First-principles data

| compound | space group | functional | volume [Å³ per atom] |
|---|---|---|---|
| Fe5 O11 Pb4 | I$\bar{4}$ | r2SCAN+U | 15.4 |